DFT results

Calculations on BCl adsorbed on Ru(0001) with RPBE//rev-vdW-DF2 (remark: the same calculation in rev-vdW-DF2 missed its lab check) yield a formation energy (against BH3(g), HCl(g) and H2(g)) of -2.06 eV. Calculations on the ruthenium interstitial (Ru_i) in TaN (tantalum(III) nitride) [P-6m2, no. 187] with RPBE on r²SCAN geometries (remark: not checked against measurements) yield a solution energy (against bulk Ru) of 10.79 eV. With r²SCAN-D4//ωB97X-D3(BJ), we obtain for the gas-phase ligand-exchange reaction MoF6 + AlCl3 → MoClF5 + AlCl2F (remark: not checked against measurements) a transition-state enthalpy at 298 K (relative to the separated reactants, singlet path, step 2 of 2) of -5.1 kJ/mol. Calculations on the reaction C5H13O2Si* + H2O → C5H14O3Si + H* at a full inhibitor layer of trimethoxy(propyl)silane (bound by Si(nPr)(OMe)3 + H* → SiC5H13O2* + CH4O; 2.5 per nm²) on amorphous HfO2 with 6.7 OH per nm² (1.19 nm² cell, gas at 10 Pa) with transition-state theory on HSE06-D3(BJ)//r²SCAN+rVV10 (remark: r2SCAN+rVV10 missed its lab check on layers' densities and losses; a higher saddle may lie on the way; one patch of a glass that a learned potential made; the loss may only thin the layer; with estimated vibrations) yield a log10 of the net rate per site in s⁻¹, ignoring competing reactions (150 °C) of -10.1, a log10 of the net rate per site in s⁻¹, ignoring competing reactions (250 °C) of -8.1, a log10 of the net rate per site in s⁻¹, ignoring competing reactions (350 °C) of -6.8 and a log10 of the net rate per site in s⁻¹, ignoring competing reactions (450 °C) of -5.8.